{"formula": "Nb5KTe8", "sg": "C2/m, no. 12", "xc": "r2SCAN+rVV10", "density [g/cm³]": 7.08, "energy above competing phases [meV/atom]": 46, "cohesive energy [eV/atom]": 4.52, "states at Fermi level [per eV per atom]": 0.46}
{"formula": "TiTe4", "sg": "P4/mcc, no. 124", "xc": "r2SCAN+rVV10", "density [g/cm³]": 6.34, "energy above competing phases [meV/atom]": 24, "cohesive energy [eV/atom]": 3.46, "states at Fermi level [per eV per atom]": 0.29}
{"formula": "Zr4C3O", "sg": "Cmmm, no. 65", "xc": "r²SCAN", "density [g/cm³]": 6.75, "energy above competing phases [meV/atom]": 6, "cohesive energy [eV/atom]": 7.58, "states at Fermi level [per eV per atom]": 0.22}
{"formula": "GaSiO3", "sg": "I4_1/a, no. 88", "xc": "r²SCAN", "density [g/cm³]": 3.08, "energy above competing phases [meV/atom]": 133, "cohesive energy [eV/atom]": 5.59}
{"formula": "CaPr2", "sg": "I4/mmm", "xc": "r²SCAN", "density [g/cm³]": 4.64, "energy above competing phases [meV/atom]": 28, "states at Fermi level [per eV per atom]": 1.16}
{"formula": "RhAs2O6", "sg": "P4_2/mnm, no. 136", "xc": "r²SCAN", "density [g/cm³]": 6.32, "energy above competing phases [meV/atom]": 117, "cohesive energy [eV/atom]": 4.18, "states at Fermi level [per eV per atom]": 0.19}
{"formula": "CaCeAs2O8", "sg": "I-4m2, no. 119", "xc": "r2SCAN+rVV10", "density [g/cm³]": 4.73, "energy above competing phases [meV/atom]": -1, "cohesive energy [eV/atom]": 5.40}
{"formula": "TiHf2Te2", "sg": "I4/mmm, no. 139", "xc": "optB86b-vdW", "density [g/cm³]": 9.29, "energy above competing phases [meV/atom]": 33, "states at Fermi level [per eV per atom]": 0.67}
{"formula": "wurtzite LiCl", "experiment": "LiCl (Fm-3m): density = 2.068 g/cm³ (single crystal, 295 K), cohesive energy = 164.8 kcal/mol", "xc": "r²SCAN", "density [g/cm³]": 1.72, "energy above competing phases [meV/atom]": -2016, "cohesive energy [eV/atom]": 3.51}
{"formula": "Gd2ScNbO7", "sg": "Imma", "xc": "r²SCAN", "density [g/cm³]": 6.62, "energy above competing phases [meV/atom]": 26, "cohesive energy [eV/atom]": 7.05}
{"formula": "Li7In2", "sg": "P-3m1", "xc": "r²SCAN", "density [g/cm³]": 2.79, "energy above competing phases [meV/atom]": 8, "cohesive energy [eV/atom]": 2.02, "states at Fermi level [per eV per atom]": 0.45}
{"formula": "Mg2TeSe", "sg": "R3m, no. 160", "xc": "r²SCAN", "density [g/cm³]": 3.54, "energy above competing phases [meV/atom]": 30, "cohesive energy [eV/atom]": 3.29}
{"formula": "Al3BN4", "sg": "Pmn21", "xc": "r²SCAN", "density [g/cm³]": 3.35, "energy above competing phases [meV/atom]": 172, "cohesive energy [eV/atom]": 5.91}
{"formula": "InRh3Ca2", "sg": "R-3m, no. 166", "xc": "r²SCAN", "density [g/cm³]": 7.29, "energy above competing phases [meV/atom]": 9, "cohesive energy [eV/atom]": 4.34, "states at Fermi level [per eV per atom]": 0.52}
{"formula": "Pt2Mo-type MoNi2", "sg": "Immm", "xc": "r2SCAN+rVV10", "density [g/cm³]": 9.91, "energy above competing phases [meV/atom]": 7, "cohesive energy [eV/atom]": 5.32, "states at Fermi level [per eV per atom]": 0.68}
{"formula": "AuSmSb2", "sg": "P4/nmm, no. 129", "xc": "r²SCAN", "density [g/cm³]": 9.84, "energy above competing phases [meV/atom]": 50, "states at Fermi level [per eV per atom]": 0.30}
{"formula": "Cu2Al2TeSe3", "sg": "C2", "xc": "r²SCAN", "density [g/cm³]": 4.93, "energy above competing phases [meV/atom]": 16, "cohesive energy [eV/atom]": 3.76}
{"formula": "PbSrO2", "sg": "C2/c, no. 15", "xc": "r²SCAN", "density [g/cm³]": 7.62, "energy above competing phases [meV/atom]": 26, "cohesive energy [eV/atom]": 4.66}
{"formula": "GaRu3Ge2", "sg": "P4/mmm, no. 123", "xc": "r²SCAN", "density [g/cm³]": 10.59, "energy above competing phases [meV/atom]": 8, "cohesive energy [eV/atom]": 5.20, "states at Fermi level [per eV per atom]": 0.26}
{"formula": "KTl2MoF6", "sg": "Fm-3m", "experiment": "density = 6 g/cm³ (elpasolite, powder)", "xc": "r2SCAN+U", "density [g/cm³]": 5.88, "energy above competing phases [meV/atom]": 14}
{"formula": "rock-salt TaC", "sg": "Fm-3m", "experiment": "density = 14.53 g/cm³ (NaCl type, theoretical density)", "xc": "r²SCAN", "density [g/cm³]": 14.40, "energy above competing phases [meV/atom]": -26, "states at Fermi level [per eV per atom]": 0.30}
{"formula": "Zn2Ta3N", "sg": "P4_132, no. 213", "xc": "r²SCAN", "density [g/cm³]": 13.61, "energy above competing phases [meV/atom]": 14, "cohesive energy [eV/atom]": 5.88, "states at Fermi level [per eV per atom]": 0.16}
{"formula": "ZnCd3S4", "sg": "I-42m, no. 121", "xc": "r²SCAN", "density [g/cm³]": 4.64, "energy above competing phases [meV/atom]": 9, "cohesive energy [eV/atom]": 2.91}
{"formula": "IrPtB", "sg": "Fdd2", "xc": "r²SCAN", "density [g/cm³]": 17.62, "energy above competing phases [meV/atom]": 40, "cohesive energy [eV/atom]": 6.58, "states at Fermi level [per eV per atom]": 0.414}